Simulation summary

Formula, Case, Theory, Remark, Average cation charge from Bader analysis in cation layer 7 [e], Average cation charge from Bader analysis in cation layer 8 [e]
short-circuited TiN(111)/Pca2_1-Hf₀.₅Zr₀.₅O₂(001)/TiN(111) heterostructure with each electrode terminated by its Ti plane, "8 cation planes thick, ordered alloy, rock-salt TiN strained to fit the film, abrupt single-domain model, polarization counted from cubic fluorite, with Ru in place of the metal of the electrode's first plane at its top interface, polarized toward the top interface, planes counted from the interface that the polarization points away from", r2SCAN+rVV10, not checked against measurements, 2.66, 2.41